Simulation summary

perovskite BaTiO$_3$ supercell of 8 formula units with 1 Ti replaced by W and 1 Ba removed, lowest arrangement found, stress-free, space group R3m, pseudocubic axes a ≤ b ≤ c, single domain at 0 K and fixed strain by DFT (LDA) (remark: the same calculation in r2SCAN+rVV10 missed its lab check; the cell is polar, so this may be a frozen ferroelectric's response) => directionally averaged static relative permittivity ε$_r$ 90.9, static dielectric constant ε$_0$ in the a direction 90.9, total (electronic + ionic) dielectric constant along b 90.9, static relative permittivity along the c axis 90.9
monoclinic (P21/c) ZrO2 with Ca on 6.25% of the cation sites and compensating vacancies on 3.12% of the O sites, clamped to the polar phase's (001) plane at +2% biaxial strain, in its own lowest orientation, one quasi-random Zr30Ca2O62 cell by DFT-PBEsol (remark: not checked against measurements) => ⟨ε^S⟩, static relative permittivity 20.0, static relative permittivity perpendicular to the film, strain fixed, long and twofold axes in-plane 22.2, mean high-frequency relative permittivity 5.14, lowest principal static dielectric constant at constant strain 17.1, second-largest principal static permittivity at constant strain 20.7, ε$_{max}$^S (static, largest principal value) 22.2